Simulation summary

Crystal, Space group, Method, ρ [g/cm^3], Decomposition energy ΔE_d (compound minus competing phases) [meV/atom], Crystal binding energy relative to isolated atoms [eV atom⁻¹]
RaBeBr4, I41/a, r2SCAN+rVV10, 4.92, 31, 3.71